First-principles data

[r2SCAN+rVV10] α-cristobalite SiO2(101) with 4.9 single silanols per nm², band of the bend of OH bonded to Si (mixed with the Si-O stretch of OH bonded to Si; motion of the slab's own bonds; the lower in wavenumber of 2 such; 3 modes per cell) at the reacting site after the step Zn-O-H* + HfCl4 → Zn-O-HfCl3* + HCl (earlier: ZnMe2 binds at O-H and loses Me as CH4, then H2O replaces the grafted group's Me with OH, releasing CH4), 1.6 nm² cell (remark: not checked against measurements; the product may have lower forms): I_IR per cell (E ⊥ surface) = 330 km/mol